DFT-HSE06 predicts that CuHg2AlTe4 [I-42m, no. 121] has a calculated Eg of 0.97 eV.

DFT-HSE06 predicts that Sr2Ca2Bi2S [I4/mmm, no. 139] (uniaxial strain ∥ [001]: -1.5%) has a mean ε_trans of 0.215 %.

PET-OMat-S+D3(BJ) (machine-learned potential) gives NSe2 [Im-3, no. 204] a lowest zone-centre optic mode frequency (negative when imaginary) of -35.06 cm⁻¹.

DFT-PBEsol gives Cd2SiS4 [I-42m, no. 121] (uniaxial strain ∥ [100]: +1%) a static relative permittivity of 9.2.